Crystal  Space group  Case  Functional  Ionization potential [eV]
(110) ordered ZnTe0.25Se0.75 surface  P-43m, #215  Zn2TeSe termination above Zn2Se2, from the bulk band edges  r2SCAN+rVV10  5.8
(010) ZrSe3 surface  Cmcm, #63  2 Se termination above Zr, from the bulk band edges  HSE  5.8
(110) ZnBe3Te4 surface  P-43m, #215  Be2Te2 termination above ZnBeTe2, from the bulk band edges  HSE  5.7
(-111) C4H14Br4N2Pb surface  P-1, #2  Br termination above HBr, from the bulk band edges  HSE  6.3
(10-10) Ba3Sr3As2P4 surface  P-62m, #189  Ba termination above 2 P, from the bulk band edges  r2SCAN+rVV10  2.7
(111) RbInS2 surface  C2/c, #15  In termination above 2 Rb, from the bulk band edges  r2SCAN+rVV10  5.0
(001) Sr2CdWO6 surface  P21/c, #14  2 O termination above CdW, from the bulk band edges  HSE  7.2
(110) stannite-type Cu2CdGeTe4 surface  -  Te termination above 2 Cu, from the bulk band edges  HSE  5.6
(001) La10S19 surface  P42/n, #86  2 S termination above S, from the bulk band edges  HSE  5.9
monoclinic YO(OH)  -  (10-1) facet, H termination above O, from the bulk band edges  HSE  6.4
(100) La3NS3 surface  Pnma, #62  LaS termination above S, from the bulk band edges  r²SCAN  4.8
(10-10) stillwellite-type BaBAsO5 surface  -  O termination above O and BaAs, from the bulk band edges  r²SCAN  7.3
(101) ZrS3 surface  P21/m, #11  S termination above ZrS, S and S, from the bulk band edges  r2SCAN+rVV10  6.0
(001) KTlO surface  C2/m, #12  Tl termination above O, from the bulk band edges  HSE  4.4
(311) Pb7SnTe8 surface  Fm-3m, #225  half a layer of Pb termination above 4 Te, from the bulk band edges  HSE  4.3
(100) Ag2Cr2O7 surface  P-1, #2  O termination above O and O, from the bulk band edges  r²SCAN  7.1
(0001) rhombohedral AlF3 surface  -  half a layer of F termination above Al, from the bulk band edges  r²SCAN  13.2
Sr3Mn2O8  R-3m  (0001) surface, ending in Sr over 3 O, from the bulk band edges  HSE  4.7
(110) NaH surface  Fm-3m, #225  half a layer of NaH termination above NaH, from the bulk band edges  r²SCAN  4.6
(100) Ba4Si3Br2 surface  P21/c, #14  Br termination above Br and Ba, from the bulk band edges  HSE  4.0
(10-11) Ba4ZrO6 surface  R-3c, #167  O termination above 2 Ba, from the bulk band edges  r²SCAN  3.3
(100) Ti3SnO8 surface  P2, #3  2 O termination above 2 Ti, from the bulk band edges  r²SCAN  8.2
(210) Ba6ZrS8 surface  Fm-3m, #225  S termination above 2 Ba (out of Ba4S2) and S, from the bulk band edges  r2SCAN+rVV10  4.4
(210) inverse spinel MgIn2O4 surface  P4122, #91  half a layer of Mg2O4 termination above MgIn3O4, from the bulk band edges  HSE  7.5
(110) B3 BeS surface  -  BeS termination above BeS, from the bulk band edges  r²SCAN  6.7
Ba3B2N4  P212121  (102) surface, ending in half a plane of N over half a plane of Ba, half a plane of N and N, from the bulk band edges  HSE  4.0
SnB4O7  Pmn21  (010) surface, ending in Sn (out of SnB2) over 2 O, 2 B (out of SnB2) and O, from the bulk band edges  r²SCAN  5.2
(10-10) Na2BaMg(PO4)2 surface  P-3, #147  O termination above NaPO, from the bulk band edges  r²SCAN  7.3
(001) Sr3W2O9 surface  C2/c, #15  Sr termination above 3 O, from the bulk band edges  HSE  6.3
(001) C2H20CuLi2N6O22P6 surface  P-1, #2  H (out of LiH) termination above HN (out of HNO), H (out of CH), N, C (out of CH), O (out of HNO), H, Li (out of LiH) and HN, from the bulk band edges  r2SCAN+rVV10  6.0
(010) ordered In0.2Al0.8Sb surface  Imm2, #44  AlSb termination above InSb, from the bulk band edges  r2SCAN+rVV10  4.9
(100) ε-Bi2O3 surface  Pccn, #56  Bi termination above O, from the bulk band edges  HSE  5.5